Calculated properties

Calculations on the reaction MoCl5 → MoCl4* + Cl* at a full inhibitor layer of bis(dimethylamino)dimethylsilane (bound by SiMe2(NMe2)2 + 2 H* → SiC4H13N* + C2H7N; 2.0 per nm²), less one molecule per cell, on amorphous WO3 with 4.1 OH per nm² (a model of tungsten's native oxide) (1.46 nm² cell) with r²SCAN+rVV10 (remark: not checked against measurements; one patch of a glass that a learned potential made) yield a ΔEr for forming the adsorbed products from the non-interacting reactants of -1.35 eV.